{"formula": "Zn at the Σ17 (410)[001] symmetric tilt grain boundary in fcc Cu", "case": "solute in place of Cu, solute density per area 3.79 nm⁻²", "xc": "r²SCAN", "shortest Zn–Cu interatomic distance [Å]": 2.59, "net atomic charge of the Zn solute from Bader analysis [e]": 0.33, "dilation normal to the GB plane relative to the clean GB [Å]": 0.06}
{"formula": "elementary step CN* → C* + N* on RhAl(110) (Al/Rh-terminated)", "xc": "optB88-vdW//rev-vdW-DF2", "remark": "not checked against measurements", "reaction energy with each species adsorbed separately [eV]": 1.41}